First-principles data

When a surface O atom (bonded to 2 Hf, and to Si of the adsorbate; 0.1 Å above the adsorbate-free surface's top heavy atom) beside reacted SiH3Cl (split into SiH3 (on O) and Cl (on Hf)) on clean monoclinic HfO2(-111) surface (surface coverage 0.76 nm⁻²) is calculated with r2SCAN on r2SCAN+rVV10 geometries (remark: other products may be lower), the ground-state QTAIM charge of O is -1.51 e and the Bader charge on core-ionised O, counting the hole's positive charge is -0.89 e.
We ran r2SCAN on Ga_Hf–V_O in ordered Hf0.5Zr0.5O2 in Pc (polar orthorhombic, layer-by-layer Hf/Zr ordering on (001), defect charge -3, O site (nearest neighbors: 2 Hf at 2.04–2.14 Å, 1 Zr at 2.17 Å)) and found that its mean Bader charge on the 3 O atoms in the lower-valued of 2 groups at 3.2 Å from the defect centre is -1.35 e, its q_Bader(O) for one atom 3.2 Å from the defect center (higher of 2 distinct values at this distance) is -1.31 e, its Q_Zr (Bader, single atom at r = 3.2 Å from the defect centre) is 2.40 e, its Q_O (Bader, single atom at r = 3.3 Å from the defect centre) is -1.38 e, its Q_O (Bader, single atom at r = 3.4 Å from the defect centre) is -1.29 e and its Q_O (Bader, single atom at r = 3.6 Å from the defect centre) is -1.35 e.
We ran r2SCAN on r2SCAN+rVV10 geometries on a surface O atom (bonded to 4 La; 0.8 Å below the adsorbate-free surface's top heavy atom) beside reacted HF (split into F (on La) and H (on O)) on pristine hexagonal La2O3(0001) (surface coverage 0.83 nm⁻²) (remark: other products may be lower; a little less sure, as it converged slowly) and found that its Bader charge on core-ionised O, counting the hole's positive charge is -0.84 e.
When Ga on Al's site next to La on Al's site in alpha-Al2O3 in R-3c (charge 0) is calculated with r2SCAN, the Q_O (Bader, single atom at r = 2.9 Å from the defect centre) is -1.63 e, the O Bader charge (mean of 2 atoms, 3.0 Å from defect centre) is -1.58 e, the Q_O (Bader, single atom at r = 3.4 Å from the defect centre) is -1.61 e, the Q_O (Bader, single atom at r = 3.7 Å from the defect centre) is -1.67 e, the Q_O (Bader, single atom at r = 3.8 Å from the defect centre) is -1.58 e and the partial charge q from Bader analysis of one O atom 3.9 Å away from the defect center, the lower in signed value of 2 types there is -1.67 e.
When a surface O atom (bonded to Ta, and to Ta of the adsorbate; 2.1 Å below the adsorbate-free surface's top heavy atom) beside the adsorbed product of the step O-H* + O-Ta(NtBu)(NEt2)2* → (O)2Ta(NtBu)(NEt2)* + HNEt2 (earlier: Ta(NtBu)(NEt2)3 binds at O-H and loses NEt2 as HNEt2) on a-Ta2O5 (4.7 OH/nm²) (surface coverage 0.79 nm⁻²) is calculated with r2SCAN on r2SCAN+rVV10 geometries (remark: one small patch, and a learned potential made the glass; the surface is metastable, as it has a lower form; the product may have lower forms), the ground-state QTAIM charge of O is -1.16 e and the Bader charge on core-ionised O, counting the hole's positive charge is -0.72 e.
We ran r2SCAN on r2SCAN+rVV10 geometries on a surface O atom (bonded to Si; accepting an H bond from N, accepting an H bond from O; 0.4 Å below the adsorbate-free surface's top heavy atom) beside reacted HNMe2 (turned into C2H8N (with H from the slab, with no bond to the surface)) on α-quartz SiO2(10-10) (vicinal silanol density 7.6 nm⁻²) (surface coverage 0.76 nm⁻²) (remark: other products may be lower) and found that its ground-state QTAIM charge of O is -1.51 e and its Bader charge on core-ionised O, counting the hole's positive charge is -0.84 e.
When a surface O atom (bonded to H and Zn, and to Zn of the adsorbate; 0.6 Å above the adsorbate-free surface's top heavy atom) beside the adsorbed product of the step O-H* + ZnMe2 → O-ZnMe* + CH4 on hydroxylated wurtzite ZnO(0001) with a bridging OH density of 5.6 × 10¹⁴ cm⁻² (surface coverage 0.92 nm⁻²) is calculated with r2SCAN on r2SCAN+rVV10 geometries (remark: the slab has an unscreened polarization field; the product may have lower forms), the ground-state QTAIM charge of O is -1.29 e and the Bader charge on core-ionised O, counting the hole's positive charge is -0.80 e.
When Ge_Zr–La_Zr in monoclinic O2Zr in P21/c (q = -1) is calculated with r2SCAN, the partial charge q from Bader analysis of one O atom 3.2 Å away from the defect center, the lower in signed value of 2 types there is -1.35 e, the q_Bader(O) for one atom 3.2 Å from the defect center (higher of 2 distinct values at this distance) is -1.29 e, the Q_O (Bader, single atom at r = 3.3 Å from the defect centre) is -1.30 e, the O Bader charge (mean of 2 atoms, 3.4 Å from defect centre) is -1.31 e, the Q_O (Bader, single atom at r = 3.8 Å from the defect centre) is -1.34 e and the Q_O (Bader, single atom at r = 4.0 Å from the defect centre) is -1.36 e.
When an O atom (in C10H9Co2O4; bonded to C; O-C 1.17 Å; one of 2 alike) of reacted dicobalt hexacarbonyl tert-butylacetylene (split into C10H9Co2O4 (on Ir), 2 × CO (on Ir) and H (on Ir)) on clean Ir(111) (surface coverage 0.63 nm⁻²) is calculated with r2SCAN on r2SCAN+rVV10 geometries (remark: other products may be lower), the ground-state QTAIM charge of O is -1.13 e, the Bader charge on core-ionised O, counting the hole's positive charge is -0.74 e and the Bader electrons gained by the adsorbate upon core-hole creation (overestimates the charge transfer) is 0.87.
We ran r2SCAN on r2SCAN+rVV10 geometries on an O atom (in C2H3O2; bonded to C, and to Si of the surface; one of 2 alike) of reacted acetic acid (split into C2H3O2 (on Si) and H (on N)) on bare β-Si3N4(10-10) (coverage 0.76 per nm²) (remark: other products may be lower) and found that its ground-state QTAIM charge of O is -1.35 e.
We ran r2SCAN on F_O–La_Hf in zircon-type HfO4Si (q = 0) and found that its Q_O (Bader, single atom at r = 2.3 Å from the defect centre) is -1.50 e, its O Bader charge (mean of 2 atoms, 2.5 Å from defect centre) is -1.50 e, its O Bader charge (mean of 2 atoms, 2.6 Å from defect centre) is -1.49 e, its Q_Si (Bader, single atom at r = 2.8 Å from the defect centre) is 3.19 e, its Q_Hf (Bader, single atom at r = 3.0 Å from the defect centre) is 2.73 e and its O Bader charge (mean of 2 atoms, 3.3 Å from defect centre) is -1.49 e.
We ran r2SCAN on Al on Ti's site next to Y on Ti's site in anatase TiO2 in I41/amd (charge 0) and found that its Q_O (Bader, single atom at r = 0.8 Å from the defect centre) is -0.81 e, its Q_O (Bader, single atom at r = 2.2 Å from the defect centre) is -0.71 e, its O Bader charge (mean of 3 atoms, 2.6 Å from defect centre) is -1.28 e, its Q_Ti (Bader, single atom at r = 2.8 Å from the defect centre) is 2.25 e, its O Bader charge (mean of 2 atoms, 2.9 Å from defect centre) is -1.20 e and its Q_O (Bader, single atom at r = 3.0 Å from the defect centre) is -1.19 e.